Computed values

DFT (r2SCAN) gives NbNiSi (space group Imma, #74) a ΔE$_f$ of -0.69 eV per atom.
hybrid DFT (HSE06) predicts that ordered GeSe$_{0.25}$Te$_{0.75}$ (space group Cm, #8) has a calculated band gap E$_g$ of 0.82 eV.
RPA@PBEsol predicts that HfMnPtRh (space group F$\bar{4}$3m, #216) (remark: doubtful: it includes the strain energy of another functional's geometry) has a ΔE$_f$ of -0.76 eV per atom.
mBEEF predicts that MgAu$_2$Ga (space group Fm$\bar{3}$m, #225) (+0.8% biaxial strain parallel to (001)) (remark: doubtful: the k-mesh, or the interpolation on it, may be too coarse) has a strain energy per atom of 0.174 meV/atom and a half-trace of the in-plane stress tensor (compression negative) of 0.648 GPa.